SG4 gives ordered Ga0.2Al0.8N (Imm2) a static dielectric constant of 8.9.
DFT (r2SCAN) gives Hf3Ag (P4/mmm) a lowest zone-center optical phonon frequency (negative if imaginary) of 86.81 cm⁻¹, a phonon contribution to the basal-plane electrical resistivity at room temperature of 39.19 μΩ-cm, a 300 K lattice-scattering resistivity along c of 61.48 μΩ-cm, an electron-phonon coupling constant λ of 0.414 and a conduction-electron mean free path at room temperature of 4.854 nm.